Computed values

MgCdZnSe3 in Imm2 by PET-OMat-S (machine-learned potential) -> atomic volume 26.7 Å³/atom
PbCaS2 in No. 123 by PBEsol -> atomic volume 24.3 Å³/atom
BiSbS4 in Cm by rev-vdW-DF2 -> atomic volume 23.6 Å³/atom
LuNaSe2 in No. 166 by HSE06 -> atomic volume 24.8 Å³/atom
InRuMg2 in No. 194 by PBEsol -> atomic volume 19.1 Å³/atom
ferrous selenate in No. 31 by PBEsol (remark: not the ground state) -> atomic volume 11.6 Å³/atom
Au2Cu2Ni5 in No. 71 by PBEsol -> atomic volume 12.1 Å³/atom
Ni4Co2La3 in No. 12 by PET-OMat-S (machine-learned potential) -> atomic volume 19.0 Å³/atom
VTiNb2O8 in No. 65 by r2SCAN -> atomic volume 11.1 Å³/atom
WHfTe3S in Cm by rVV10 -> atomic volume 26.6 Å³/atom
HfBi2SrS5O in No. 1 by MACE-MPA-0 (machine-learned potential) -> atomic volume 25.6 Å³/atom
Ga6PSb2As3 in P1 by PET-OMat-S (machine-learned potential) -> atomic volume 25.2 Å³/atom
Mo4Cr9 in R-3m by r2SCAN -> atomic volume 12.9 Å³/atom
Ga3RhIr2Fe3Ti2Hf in No. 8 by PBEsol -> atomic volume 13.4 Å³/atom
NbCs2Cl4Br2 in No. 139 by PBEsol -> atomic volume 30.9 Å³/atom
AlPd2Zr2Sb in No. 122 by SevenNet-l3i5 (machine-learned potential) -> atomic volume 21.0 Å³/atom
MoUN4 in No. 123 by HSEsol -> atomic volume 10.5 Å³/atom
SnNi2O4 in No. 227 by MACE-MPA-0 (machine-learned potential) -> atomic volume 11.4 Å³/atom
Y2ZnSn in P21/m by r2SCAN+rVV10 -> atomic volume 25.5 Å³/atom
Pt5SbSi in No. 123 by HSE06 -> atomic volume 16.0 Å³/atom
Al2InTi3 in No. 123 by PBEsol -> atomic volume 16.6 Å³/atom
AgSi2Bi2As in No. 9 by PET-OMAD-S (machine-learned potential) -> atomic volume 27.4 Å³/atom
SnNi6TeSe in No. 107 by MACE-MPA-0 (machine-learned potential) -> atomic volume 14.7 Å³/atom
Sn4AgAuNi2 in No. 12 by PBEsol -> atomic volume 19.3 Å³/atom
K4Ca4AsP3 in I4mm by PBEsol -> atomic volume 30.8 Å³/atom
Sn3TiS8 in No. 10 by r2SCAN+D3(BJ) -> atomic volume 22.1 Å³/atom
NiCoRu6W8 in No. 65 by SevenNet-l3i5 (machine-learned potential) -> atomic volume 14.7 Å³/atom
Zn2NI in No. 62 by r2SCAN -> atomic volume 19.8 Å³/atom
Sc4S4Se in No. 2 by r2SCAN -> atomic volume 20.4 Å³/atom
Ba2Pb3SrB2N6 in No. 107 by PET-MAD-S 1.6 (machine-learned potential) -> atomic volume 18.8 Å³/atom
Pd5Rh in No. 65 by r2SCAN -> atomic volume 14.7 Å³/atom
Ni2V3 in No. 139 by r2SCAN -> atomic volume 12.0 Å³/atom